Simulation summary

r²SCAN gives a Zn atom (bonded to 5 O; to 4 O without the defect; 2.38 Å from the defect) at interstitial H (charge -1; as a hydroxyl; nearest metals In at 2.2 Å, Zn at 2.4 Å, Zn at 2.5 Å, In at 2.5 Å and In at 2.9 Å) in amorphous phase of In-Ga-Zn-O with 5:1:6 cation stoichiometry (remark: not checked against measurements; a learned potential made the glass; metals trap two of the electrons, and in HSE06 such forms are almost never as stable as charge +1; includes a lasting rearrangement of the glass; without the cell's charged background, about 0.2 eV higher per unit of positive charge; with the core hole its sign may differ) an initial-state contribution to the Zn 1s binding energy shift from the average over Zn atoms in the defect-free film of 0.15 eV and a defect-induced initial-state shift in the Zn 1s binding energy of the same atom of 0.16 eV.